SnSi3O8 (No. 5), biaxially strained by -3.6% in the (001) plane, cell otherwise fixed
functional: revPBE+D3(BJ)
mh* (harmonic average over directions): 3.157 mₑ

NbTaO5 (No. 10)
functional: PBEsol
remark: doubtful
mh* (harmonic average over directions): 5.027 mₑ

MgCd4Se2Te3 (I-4m2), -1.5% uniaxial strain along [110]
functional: PBEsol
mh* (harmonic average over directions): 0.200 mₑ
E_strain: 0.593 meV atom⁻¹
uniaxial stress (tension positive): -0.370 GPa

Mo4SSe7 (No. 8), biaxially strained by +1.6% in the (100) plane
functional: LDA
mh* (harmonic average over directions): 0.759 mₑ

HfZrO4 (HZO) (No. 12), biaxially strained by +1% in the (010) plane
functional: PBE
mh* (harmonic average over directions): 0.717 mₑ
E_strain: 2.566 meV atom⁻¹
average in-plane stress (tensile positive): 3.872 GPa

Nb2ZnCdS7 (No. 5), biaxially strained by +1.5% in the (001) plane
functional: optB88-vdW
mh* (harmonic average over directions): 0.538 mₑ

AgRbCl2 (No. 164)
functional: PW91
mh* (harmonic average over directions): 1.610 mₑ
C11: 35.65 GPa
C12: 22.76 GPa
C13: 20.09 GPa
C33: 52.87 GPa

MnCd2Te3 (No. 8), +3% uniaxial deformation along [010]
functional: PBEsol
remark: doubtful
mh* (harmonic average over directions): 0.842 mₑ

Zr2SSe3 (No. 5)
functional: PBE
remark: doubtful
mh* (harmonic average over directions): 2.151 mₑ

Sr2BiNbO6 (Pmm2)
functional: PBEsol
remark: doubtful
mh* (harmonic average over directions): 1.146 mₑ

ZnCd4MgS6 (No. 156), biaxially strained by -2.4% in the (10-10) plane
functional: vdW-DF2
mh* (harmonic average over directions): 0.489 mₑ

GaInLi2O4 (No. 12)
functional: r2SCAN+D3(BJ)-ATM
remark: doubtful
mh* (harmonic average over directions): 1.292 mₑ